DFT results

IrReSi2 [P21], (0 1 1) facet by r2SCAN (remark: on the first side of (011), nearest to Ir and Re) => final-state energy for CH4 dissociation onto adjacent sites (r2SCAN) 0.25 eV
Cs4Mg3Cd3Te8 [I222], Na on Mg's site by the study of a defect (r²SCAN+rVV10, against HSE06's band edges) => defect formation energy for a midgap Fermi level, minimized over the allowed atomic chemical potentials 0.10 eV
Li12Mg5S15Zn4 [Imm2], (0 1 3) facet by r2SCAN (remark: may be polar) => surface energy σ 0.6 J m⁻²
S2SrY [P4/nmm] by r²SCAN+rVV10 => density 4.22 g cm⁻³, energy relative to competing phases 58 meV/atom, cohesive energy 5.45 eV per atom, DOS(EF) 0.27 per eV per atom
B2Os2Pr [Fddd], (1 1 1) facet by RPBE => RPBE molecular adsorption energy of N2 -1.05 eV
AlMnZr [Cmcm], (1 1 0) facet by r2SCAN => surface energy σ 2.0 J m⁻²
GaGeTi2 [P4/mmm] by LDA => density 6.74 g cm⁻³, energy relative to competing phases 139 meV/atom, DOS(EF) 0.56 per eV per atom
CsTa8Ga2Sb4 [P4/mmm] by r2SCAN (remark: the magnetic order is undecided) => magnetic moment per atom 0.1 μ_B/atom